First-principles data

When F on O's site next to Sr on La's site in hexagonal La2O3 (P-3m1) (charge +1, spin 1/2, on the O site with 6 La at a mean 2.73 Å, about C1 symmetry, nucleus: O with 3 La at 2.34 to 2.49 Å and 1 Sr at 2.43 Å, 3.06 Å from the atom with the most spin) is calculated with HSE06 (remark: a lower, rearranged state exists), the p-orbital spin population in the atom's PAW sphere is 0.044 electrons.

When an O atom (neighbours Zn at 1.92 Å (which has 4 O), Zn at 1.93 Å (4 O), In at 2.05 Å (6 O)) in amorphous multicomponent oxide with In, Ga and Zn cations in a mole ratio of 1:3:2 (defect-free, melt-quenched sample 6, broadened by 1 eV, energy scale aligned to the experimental peak of ZnO) is calculated with r²SCAN with half a core hole (remark: such values missed their lab check; a learned potential made the glass), the rising-edge energy at 0.25 Mb in the O K-edge absorption spectrum is 531.50 eV, the center of mass of the O K-edge XAS spectrum between 528 and 548 eV is 538.45 eV, the position of the 1st of 4 absorption peaks at the O K edge is 534.2 eV, the energy of the 2nd of 4 maxima in the oxygen K-edge X-ray absorption spectrum is 536.5 eV, the O K-edge absorption peak energy (3rd of 4 peaks) is 538.5 eV and the photon energy of the 4th of 4 absorption maxima at the oxygen K edge is 540.2 eV.

When the conversion of surface-bound CH3CH(CH3)OH to surface-bound CH3CH(CH2)OH and one H adatom on Ru(0001) with acac preadsorbed at an areal density of 2.5 nm⁻² (1.59 nm² cell, acac: acetylacetonate) is calculated with harmonic transition-state theory on optB88-vdW//rev-vdW-DF2 (remark: the same calculation in rev-vdW-DF2 missed its lab check on clean surfaces' barriers; may be too fast, as any rise to the separated fragments isn't counted), the log10 of the forward rate constant in s⁻¹ at 200 °C is 3.4, the log10 of the forward rate constant in s⁻¹ at 300 °C is 5.0 and the log10 of the forward rate constant in s⁻¹ at 400 °C is 6.2.

We ran LAK ΔSCF on r²SCAN geometries on an O atom (neighbours Ga at 1.82 Å (which has 4 O), Ga at 1.96 Å (5 O), In at 2.04 Å (5 O)) in amorphous oxide of In and Ga in the atomic ratio 1:5 (sample 3, generated by quenching, no defect introduced) (remark: not checked against measurements; a learned potential made the glass) and found that its oxygen 1s core-level binding energy minus its mean value in the film without defects is -0.44 eV.